Computed values

Si(100)-(2×1) with the dangling bond of every dimer atom saturated by one F, Cl atom (bonded to Si of the surface) of reacted ClF3 (split into Cl (on Si) and 3 × F (on Si)), coverage 0.85 per nm²; r2SCAN ΔSCF on r2SCAN+rVV10 geometries (remark: not checked against measurements; other products may be lower); Cl 2p3/2 BE shift from Cl with 3 bonded F neighbors in ClF3 vapor -7.05 eV; Cl 2p3/2 XPS shift due to initial-state effects, relative to Cl with 3 bonded F neighbors in ClF3 vapor -4.91 eV; core-hole screening part of the Cl 2p3/2 CLS relative to Cl coordinated to 3 F in an isolated ClF3 molecule -2.14 eV